We ran rev-vdW-DF2 on solid Zr(C6H10NO)2(NEt2)2 (C6H10NO has SMILES CN=C(C)C=C(C)[O-]) (molecular crystal, space group C2/c, 2 formula units per primitive cell) (remark: this method missed its lab check on differences between like compounds) and found that its change in zero-point vibrational energy (ZPVE) upon sublimation is -3.5 kJ mol⁻¹.
We ran DFT (PBEsol) on Al on Ta's site in a stack of amorphous Ta2O5 between TiN(001) electrodes with 5.2 more O per nm² (2.8 Å from the electrode's outer plane at interface 1, at a site bonded to 1 N + 6 O, 8.6×10¹³ per cm²) (remark: one site in one model; includes a wider rearrangement of the stack; not checked against measurements) and found that its formation energy at the electrode's Fermi level (against fcc Al and bcc Ta) is 1.16 eV.